Relaxed structures from a DFT study of the aqueous oxidation of the Si-C bond of Si(OH)F2-CH3 (a cluster model of a low-k organosilicate) by H2SO5; 3 further explicit waters, its parts already together, multistep oxidation

They can include metastable forms and fragments. Learned potentials proposed many of the starting structures.

The reactants' complex (1 C, 2 F, 12 H, 9 O, 1 S and 1 Si atoms, singlet), relaxed in B3LYP-D4 in a continuum of water:
26
pbc="F F F"
O -0.659 -0.255 1.593
Si 0.398 0.922 1.94
F 1.479 1.043 0.739
F -0.36 2.34 1.897
C 1.269 0.653 3.518
O -0.579 1.879 -2.521
O -1.149 1.513 -1.251
S -2.474 0.539 -1.458
O -2.73 0.246 -0.054
O -2.02 -0.608 -2.239
O -3.486 1.322 -2.121
O 0.39 -2.593 0.532
O 1.652 0.404 -2.023
O 0.293 -1.799 -1.863
H -1.436 -0.097 0.997
H 2.013 1.447 3.688
H 0.553 0.653 4.354
H 1.788 -0.318 3.502
H 2.474 0.458 -2.536
H -0.161 -3.376 0.693
H 0.339 -2.158 -0.883
H -0.035 -1.857 1.028
H 1.872 0.686 -1.115
H 0.278 1.372 -2.483
H 0.916 -1.001 -1.937
H -0.627 -1.418 -1.997

The products' complex (1 C, 2 F, 12 H, 9 O, 1 S and 1 Si atoms, singlet), relaxed in B3LYP-D4 in a continuum of water:
26
pbc="F F F"
O 1.868 1.472 0.732
Si 1.504 0.507 1.953
F 1.143 1.442 3.197
F 2.763 -0.343 2.451
C -1.993 1.867 0.931
O 0.345 -0.588 1.685
O -1.788 0.542 0.381
S -2.12 0.321 -1.197
O -3.52 0.634 -1.372
O -1.794 -1.095 -1.356
O -1.217 1.21 -1.922
O 0.702 -1.894 -1.71
O 1.467 0.608 -1.742
O 1.285 -2.932 0.513
H 1.78 1.162 -0.215
H -1.294 2.577 0.468
H -1.787 1.774 2.004
H -3.033 2.182 0.774
H -0.465 -0.315 1.191
H 0.891 -2.256 1.107
H 0.559 0.95 -1.926
H -0.272 -1.66 -1.619
H 2.041 0.948 -2.447
H 1.166 -0.995 -1.751
H 0.797 -3.754 0.683
H 0.972 -2.363 -0.815

An intermediate (1 C, 2 F, 12 H, 9 O, 1 S and 1 Si atoms, singlet), relaxed in B3LYP-D4 in a continuum of water:
26
pbc="F F F"
O 1.64 1.106 -0.332
Si 0.081 1.572 0.268
F 0.669 3.142 0.388
F -0.076 1.463 1.891
C -1.341 2.003 -0.846
O -0.409 -0.204 0.12
O 0.358 -1.111 0.961
S 1.145 -2.216 0.013
O 0.127 -2.949 -0.72
O 1.999 -1.412 -0.864
O 1.841 -2.964 1.031
O 3.653 2.546 -0.681
O -2.766 -1.038 0.63
O -2.408 -3.464 0.214
H 1.854 0.161 -0.604
H -1.947 1.148 -1.173
H -1.994 2.719 -0.32
H -0.946 2.517 -1.737
H -2.407 -4.006 1.02
H 2.458 1.752 -0.46
H 3.496 3.249 -1.334
H 3.926 3.009 0.129
H -1.838 -0.635 0.43
H -2.975 -0.855 1.564
H -1.471 -3.441 -0.095
H -2.669 -2.092 0.506
